DFT results

Calculations on VTi$_4$CN$_4$ (Immm, no. 71) (biaxially strained by +0.8% in the (001) plane) with r2SCAN yield a density of electronic states g(E) within roughly 0.2 eV on either side of the Fermi level of 0.474 states/eV per atom, a strain energy per atom of 2.232 meV atom⁻¹ and an average in-plane normal stress (+ tensile, − compressive) of 4.870 GPa.
Calculations on Al$_2$CuRh (P4/mmm, no. 123) (keeping the NiCuAl$_2$ lattice) with PBE yield a density of electronic states g(E) within roughly 0.2 eV on either side of the Fermi level of 0.281 states/eV per atom and a ⟨v$_F$⟩ of 7.345 10⁵ m/s.
Calculations on NbTaC2 (P4/mmm) with r²SCAN+rVV10 yield a density of electronic states g(E) within roughly 0.2 eV on either side of the Fermi level of 0.318 states/eV per atom and a ⟨v$_F$⟩ of 9.005 10⁵ m/s.
With PBEsol, we obtain for Fe2Pt3Co3 (P4mm) a density of electronic states g(E) within roughly 0.2 eV on either side of the Fermi level of 0.799 states/eV per atom, a spin polarisation of the electronic states near the Fermi level of -41.03 % and a maximum atom-resolved spin moment of 2.875 Bohr magnetons.